First-principles data

Ta at an Al site of the [001] Σ5 (310) symmetric tilt grain boundary in θ-CuAl2, solute on the most highly compressed Al site, 0.91 nm² of boundary per solute atom
functional: r²SCAN
remark: not checked against measurements
segregation energy from a substitutional site in bulk CuAl2 (negative if bound): 0.73 eV